According to r²SCAN with HSE06 band edges, the oxygen vacancy in Cd$_3$(AsO$_4$)$_2$ (P2$_1$/c) (4e (0.12, 0.56, 0.11), under optimal growth conditions for forming this defect) (remark: further charges may be stable) has an E$_{form}$ at the VBM (q = +2) of -3.83 eV, an E$_{form}$ at the VBM (q = +1) of -1.42 eV and an E$_{form}$ at the VBM (q = 0) of 0.25 eV. At the r²SCAN with HSE06 band edges level, a cobalt dopant on a strontium site in SrAu$_2$O$_4$ (I4$_1$/a) (atomic chemical potentials pinned by the products of host decomposition) shows an E$_{form}$ at the VBM (q = +1) of 2.96 eV, an E$_{form}$ at the VBM (q = 0) of 3.81 eV and an E$_{form}$ at the VBM (q = -1) of 7.11 eV. At the r²SCAN with HSE06 band edges level, Ho on Cu's site in Cu2O3 (Fdd2) (in equilibrium with the phases into which the crystal would decompose) shows an E$_{form}$ at the VBM (q = +2) of 0.76 eV, an E$_{form}$ at the VBM (q = +1) of 0.64 eV and an E$_{form}$ at the VBM (q = 0) of 1.60 eV. According to r²SCAN with HSE06 band edges, a phosphorus dopant on a sulfur site in RbBS$_3$ (P2$_1$/c) (4e (0.43, 0.68, 0.67), under optimal growth conditions for forming this defect) has an E$_{form}$ at the VBM (q = +1) of 1.35 eV, an E$_{form}$ at the VBM (q = 0) of 2.21 eV and an E$_{form}$ at the VBM (q = -1) of 3.51 eV. At the r²SCAN with HSE06 band edges level, a chromium dopant on a copper site in wurtzite-stannite Cu$_2$HgGeS$_4$ (Pmn2$_1$) (optimal growth conditions for forming the defect) shows an E$_{form}$ at the VBM (q = +3) of 1.87 eV, an E$_{form}$ at the VBM (q = +2) of 1.21 eV, an E$_{form}$ at the VBM (q = +1) of 0.90 eV and an E$_{form}$ at the VBM (q = 0) of 1.84 eV. At the r²SCAN with HSE06 band edges level, a carbon dopant on an arsenic site in ZrCuSiAs-type LaZnAsO (optimal growth conditions for forming the defect) (remark: further charges may be stable) shows an E$_{form}$ at the VBM (q = 0) of 2.87 eV and an E$_{form}$ at the VBM (q = -1) of 3.16 eV. At the r²SCAN with HSE06 band edges level, a chlorine dopant on an oxygen site in Bi$_2$O$_2$(SeO$_4$) (Ccce) (lattice site 8h, frac. coords 0.25 0 0.01, host decomposition products as atomic reservoirs) shows an E$_{form}$ at the VBM (q = +1) of 0.64 eV, an E$_{form}$ at the VBM (q = 0) of 3.48 eV and an E$_{form}$ at the VBM (q = -1) of 5.31 eV. According to r²SCAN+rVV10 with HSE06 band edges, the yttrium self-interstitial in Y$_2$TeSe$_2$ (Immm) (optimal growth conditions for forming the defect) (remark: further charges may be stable) has an E$_{form}$ at the VBM (q = +3) of -4.16 eV, an E$_{form}$ at the VBM (q = +2) of -2.65 eV and an E$_{form}$ at the VBM (q = +1) of -0.73 eV.